rearranged model of amorphous Al2O3 with OH termination in which chlorine replaces 0.9 OH groups per square nanometer, lateral cell area of 1.11 nm²; r²SCAN+rVV10 (remark: a rebuilt layer, which a real surface needn't reach; from a provisional projection; one patch of a glass that a learned potential made); mean ICOHP per Cl–Al bond, added Cl with 1 Al neighbours: -7.47 eV; mean ICOBI per Cl–Al bond, added Cl with 1 Al neighbors: 0.88